{"compound": "NbC", "space_group": "Fm-3m", "system": "in tension along [111], other stresses relaxed", "method": "r2SCAN meta-GGA", "bond distance r_Nb–C (bond with the largest elongation, ε_tensile = 0%) [Å]": 2.241, "bond distance r_Nb–C (bond with the largest elongation, ε_tensile = 1%) [Å]": 2.245, "bond distance r_Nb–C (bond with the largest elongation, ε_tensile = 2.5%) [Å]": 2.251, "bond distance r_Nb–C (bond with the largest elongation, ε_tensile = 5%) [Å]": 2.262, "bond distance r_Nb–C (bond with the largest elongation, ε_tensile = 7.5%) [Å]": 2.274, "bond distance r_Nb–C (bond with the largest elongation, ε_tensile = 10%) [Å]": 2.287}